hydrogen-terminated silicon (100)-(2×1) with one hydrogen atom at each end of every dimer, band of the N-C stretch of CH2 bonded to C and N (mixed with the N-C stretch of CH3 bonded to N; skeletal bend at Si bonded to N and three Si; one mode per cell) at the reacting site after the step Si-H* + Hf(NEtMe)4 → Si-NEtMe* + HfH(NEtMe)3, 1.2 nm² supercell by r²SCAN+rVV10 (remark: the product may have lower forms) -> harmonic wavenumber 1179 cm-1, harmonic wavenumber with D in place of H 1173 cm-1
alpha-quartz SiO2 (space group P3221), F on O's site next to Sn on Si's site, charge +1, C1 symmetry, local vibrational mode: the only one, mainly a stretch of Si-F, in a phonon gap by RPBE at r²SCAN's lattice (remark: its lab check passed, but had no case like this; may lie within the host's longitudinal optical band) -> harmonic wavenumber 861 cm-1